With r²SCAN+rVV10, we obtain for Tl₃AcBi₂Te₆ (space group C2/m, monoclinic) an E_form of -0.7 eV per atom.
Calculations on EuNb₈O₁₄ (space group Pbam, orthorhombic) with r2SCAN yield an E_form of -2.8 eV per atom.
Calculations on Cs₂Ca₂NpO₆ (space group C2/m, monoclinic) with r2SCAN yield an E_form of -2.8 eV per atom.
Calculations on Ca₂RuPtSn₄ (space group Amm2, orthorhombic) with r2SCAN yield an E_form of -0.6 eV per atom.
Calculations on Zr₄MoAu₃ (space group P4/mmm, tetragonal) with r2SCAN yield an E_form of -0.4 eV per atom.
Calculations on Cs₂In₆Ge₃Te₁₄ (space group P-3m1, trigonal) with r²SCAN+rVV10 yield an E_form of -0.5 eV per atom.
With r2SCAN, we obtain for Ba₂Ga₄Al (space group P2₁/m, monoclinic) an E_form of -0.4 eV per atom.
With r2SCAN, we obtain for NdPmAl₂O₆ (space group Imm2, orthorhombic) an E_form of -3.6 eV per atom.
With r2SCAN, we obtain for RhSi₄As₄ (space group P1, triclinic) an E_form of -0.2 eV per atom.
With r2SCAN, we obtain for Y3Zn (space group Cmcm) an E_form of -0.2 eV per atom.
Calculations on Ba₈P₅ (space group C2/m, monoclinic) with r²SCAN+rVV10 yield an E_form of -1.1 eV per atom.
With r2SCAN, we obtain for LaAg₄In₈ (space group I4/mmm, tetragonal) an E_form of -0.2 eV per atom.
Calculations on C₄N₅S₃ (space group P-1, triclinic) with r²SCAN+rVV10 yield an E_form of 0.3 eV per atom.
With r2SCAN, we obtain for ZrPdZn2 (space group Pmmn) an E_form of -0.5 eV per atom.
With r2SCAN, we obtain for tetracalcium diphosphate monoxide (space group P2₁, monoclinic) an E_form of -3.1 eV per atom. Measurements on it find a formation enthalpy of -4760 kJ/mol.
With r2SCAN, we obtain for KBi₃O₄Br₂ (space group Amm2, orthorhombic) an E_form of -1.4 eV per atom.
Calculations on AuRhF₆ (space group R-3, rhombohedral) with r2SCAN yield an E_form of -1.4 eV per atom.
Calculations on Na₂NpVO₆ (space group C2/m, monoclinic) with r²SCAN+U yield an E_form of -2.5 eV per atom.
With r2SCAN, we obtain for Ca₂AgZn₃Ge₄ (space group P-4m2, tetragonal) an E_form of -0.3 eV per atom.
Calculations on Ca₅MnP₄ (space group Cm, monoclinic) with r2SCAN yield an E_form of -1.2 eV per atom.
Calculations on CsKZrSe₃ (space group C2/c, monoclinic) with r²SCAN+rVV10 yield an E_form of -1.6 eV per atom.
With r2SCAN, we obtain for Cd(HF)(AsF6)2 (space group P21/c) an E_form of -2.3 eV per atom.
Calculations on RbInSnBr6 (space group P312) with r²SCAN+rVV10 yield an E_form of -1.1 eV per atom.
With r2SCAN, we obtain for NaAu₂F₇ (space group C2/c, monoclinic) an E_form of -1.6 eV per atom.